{"formula": "amorphous multicomponent oxide with In, Ga and Zn cations in a mole ratio of 1:1:2", "case": "16 O atoms (those within 4 Å of the defect) at an O vacancy holding two H (charge 0; as two H on metals; the missing O was bonded to 2 In and 2 Zn; nearest metals Zn at 1.8 Å, In at 2.2 Å, In at 2.4 Å, Zn at 2.6 Å and Ga at 3.3 Å)", "xc": "r2SCAN meta-GGA", "remark": "not checked against measurements; a learned potential made the glass", "mean initial-state chemical shift in O 1s binding energy with respect to the same sites in the defect-free host [eV]": 0.08}
{"formula": "the reaction Si3H8* → SiH3SiHSiH3* + H* on Si-terminated NbSi2(10-12) precovered with 9.1 Cl per nm²", "case": "1.53 nm² cell", "xc": "harmonic transition-state theory on r²SCAN+rVV10//rev-vdW-DF2", "remark": "the same calculation in rev-vdW-DF2 missed its lab check on clean surfaces' barriers; the layer has a lower arrangement that the search missed; the barrier may be too high, as the path starts above the reactants' lowest state; the surface itself rearranges; the layer rearranges into a higher form than its reference, and a lower one may exist; the search may have missed a lower arrangement of the layer; may include a further rebuilding of the surface", "decadic logarithm of the reactive sticking coefficient at 300 °C in the absence of blocking by the layer": -19.8}
{"formula": "amorphous multicomponent oxide with In, Ga and Zn cations in a mole ratio of 10:1:1", "case": "Ga atom (neighbours O at 1.92, 1.95, 1.99 and 2.00 Å; H at 1.63 Å; nearest metal In at 3.23 Å; 1.63 Å from the defect) at interstitial H (charge -1; as H on metal; nearest metals Ga at 1.6 Å, In at 2.9 Å, In at 3.1 Å, Zn at 3.2 Å and In at 3.3 Å)", "xc": "r²SCAN ΔSCF", "remark": "not checked against measurements; a learned potential made the glass; the structure isn't a minimum in HSE06; usually not the lowest form at this charge; without the cell's charged background, about 0.2 eV higher per unit of positive charge", "Ga 2p core-level shift (CLS) from the mean Ga binding energy in the pristine film [eV]": -0.21}
{"formula": "hexagonal La2O3", "sg": "P-3m1", "case": "Si on La's site next to a vacancy of O, charge 0, spin 1/2, on the O site with 4 La at a mean 2.39 Å, about Cs symmetry", "xc": "r²SCAN on HSE06 geometries", "remark": "this charge is never the stable one", "sum of La atomic spin populations [electrons]": 0.64, "sum of O atomic spin populations [electrons]": 0.34, "sum of Si atomic spin populations [electrons]": 0.01}